DFT results

Al_Ga + F near the interface of amorphous Al2O3 on amorphous InGaZnO4, 0.4 Å into the amorphous InGaZnO4 from interface 1 by HSE06 (remark: one site in one model; includes a wider rearrangement of the stack; not checked against measurements) → E_bind (> 0 if bound) relative to interstitial F 6.3 Å into amorphous InGaZnO4, EF at VBM (a-InGaZnO4) 5.24 eV, energy to release F to an interstitial site 6.3 Å into amorphous InGaZnO4, Fermi level at mid-gap of amorphous InGaZnO4 1.31 eV